First-principles data

formula & space group & system & functional & remark & result \\
\hline
one S atom on free-standing graphene with a four-atom hole (one C and its three neighbours) & - & - & RPBE-D3(0) on r²SCAN+rVV10 geometries & r2SCAN+rVV10 missed the one such barrier measured; bonds of the sheet break open; partly strain, at r2SCAN+rVV10's lattice constant & energy at the translocation transition state referenced to the gas-phase atom -3.97 eV; energy at the highest point of the path through the sheet, relative to an adatom on the pristine sheet -3.36 eV \\
iridium(IV) oxide & #136 & vacancy-assisted beryllium migration, on Ir's site, paired with a vacancy of Ir & r²SCAN & a structure wasn't relaxed in its final electronic state & Q_Bader(Be), lowest-energy state 1.79 e; m_Be, lowest-energy state 0 μB; defect-induced volume change upon relaxation, lowest-energy state -10.1 Å³; nearest beryllium-oxygen separation in the lowest-energy state 1.65 angstrom \\
aqueous conversion of [Sb(C2H3O2)2(OH)(H2O)] (seesaw, singlet, ligand bound by 2 carboxyl O) to [Sb(C2H3O2)2(OH)] (seesaw, singlet, ligand bound by 3 carboxyl O) & - & balanced by liquid water; ligand, in any protonation state: acetate & PBE0-D3(BJ)/SMD//B3LYP-D4 with no outer waters & not checked against measurements & standard free energy change ΔG° at 25 °C -16.0 kJ/mol \\
α-cristobalite SiO2(101) with 4.9 single silanols per nm² & - & band of the Si-O stretch of O bonded to Hf and Si (mixed with the Hf-O stretch of O bonded to Hf and Si; one mode per cell) at the reacting site before the step Hf-O-H* + Ti(OMe)4 → Hf-O-Ti(OMe)3* + MeOH (earlier: HfCl4 binds at O-H and loses Cl as HCl, then H2O replaces the grafted group's Cl with OH, releasing HCl (three times)), 1.6 nm² cell & GGA-PBEsol & not checked against measurements; rough, from few k-points & total in-plane IR intensity per cell (both components added) 34 km/mol \\
4H-SiC & P63mc & B on C's site next to vanadium (V, which isn't a vacancy) on Si's site, 4H polytype, charge -1, spin 1/2, on the quasi-cubic site of C and the quasi-cubic site of Si, about Cs symmetry & DD-PBE0 on HSE06 geometries & a mean over unlike nuclei or directions; sensitive to the k-mesh & integrated spin density summed over all B sites -0.03 electrons; integrated spin density summed over all C sites -0.01 electrons; integrated spin density summed over all Si sites 0.07 electrons; integrated spin density summed over all V sites 0.96 electrons \\
Nb2O5 in the amorphous state & - & reaction Nb-O + H2S → Nb-SH + H-O of one molecule with one Nb-O bond, mean over 2 typical bonds & r²SCAN+rVV10 & barely checked against measurements; a learned potential made the glass; probably about 0.2 eV too low, to judge by coupled cluster on molecules; the search is unsure in glasses with a metal; many such bonds gave no path; the molecule may have easier ways to react; at some sites the attacked bond doesn't fully break & energy of the transition state with respect to the separated reactants (free molecule and glass) 0.85 eV \\
monolayer MoSe2 & - & etch step ClF3(g) → ClF2 (near the surface, with no covalent bond to it) + F (on 1 Se), where the ClF2 is held as an anion (ClF3 breaking its Cl-F bond), 1.51 nm² cell & RPBE//r²SCAN+rVV10 & not checked against measurements & adsorption energy E_ads before reaction (negative = exothermic) -0.01 eV; ΔE (separated reactants → product) -0.38 eV \\
elemental silicon & - & aluminum–gold defect pair (Al_Si–Au_Si), charge 0, spin 1, about C3v symmetry, nucleus: Si with 4 Si at 2.35 to 2.36 Å, 7.73 Å from the atom with the most spin, mean of 6 alike & r²SCAN on HSE06 geometries & the ground state is unsure; the isotropic part lacks core polarization & isotropic part of the ²⁹Si hyperfine tensor -3.55 MHz; axial component b of the ²⁹Si hyperfine tensor (A∥ = a + 2b) -1.00 MHz \\
tungsten monocarbide & #187 & isolated 0.71 nm thick (0001) slab, 5 atomic layers, both faces W-terminated, with 6.8 O atoms/nm² adsorbed in an ordered layer on the top face & r²SCAN & - & vertical distance of oxygen above the slab's uppermost atom 1.20 angstrom; shortest O–W adsorbate–substrate distance 2.04 angstrom \\
gaseous XeF & - & name: xenon monofluoride & binary-encounter-Bethe (BEB) theory on Hartree-Fock orbitals with an ωB97M-V threshold & this method missed its lab check; its ionization threshold is unsure & maximum total electron ionization cross section σ_max 5.69 Å² \\
gaseous Mo(CO)3(PMe3) & - & name: tricarbonyl(trimethylphosphine)molybdenum & G0W0@ωB97X-D3(BJ)//ωB97X-D3(BJ) & not checked against measurements & BE of occupied level 19 (levels counted from the highest, degeneracies grouped) 23.0 eV; BE of occupied level 20 (levels counted from the highest, degeneracies grouped) 24.8 eV; BE of occupied level 21 (levels counted from the highest, degeneracies grouped) 32.7 eV; BE of occupied level 22 (levels counted from the highest, degeneracies grouped) 33.4 eV \\
a free-standing (210) film of 8 cation layers cut from antipolar orthorhombic (Pbca) HfO2 & - & indexed on a 10.0 × 5.2 × 5.0 Å cell, with 3 H2O taken up on each face per 73 Å² cell & PBEsol on r²SCAN+rVV10 geometries & not checked against measurements; sensitive to the arrangement of H & unsigned vacuum potential jump ΔV_vac between opposite faces 0.01 eV \\